Q: What does r2SCAN+rVV10 give for one Cl atom on substrate-free graphene with a hexagonal six-vacancy cluster and N_C substitutions at its 6 rim sites (remark: barely checked against measurements)?
A: The deepest-site energy with respect to the adsorbed atom on the undefected layer is 0.30 eV.